Calculated properties

formula; symmetry; system; expt.; method; result
fcc cobalt metal; -; -; a = 3.55 Å (fcc (β), 293 K), density = 8.7 g/cm³ (β, 293 K); GGA-PBEsol; "unit cell dimension a 3.463 Å; density ρ 9.425 g cm⁻³; avg. NN distance r_NN 2.449 Å; minimum distance between any two atoms 2.449 Å"
BeAg2SnSe4; I-4; Bi substituting for Se, 1 in 16; -; HSE; "unit cell dimension a 6.023 Å; lattice constant c 11.05 Å; average distance from the impurity site to its closest neighbour 2.508 Å; lattice volume change on a per-atom basis 1.817 %"
AuCuInSn3; P3m1; -; -; r²SCAN; "unit cell dimension a 4.417 Å; lattice constant c 16.61 Å"
Mg₂Cu₅Ga₄; Fmmm, orthorhombic; -; -; GGA-PBEsol; "unit cell dimension a 4.967 Å; unit-cell parameter b 8.686 Å; lattice constant c 15.93 Å"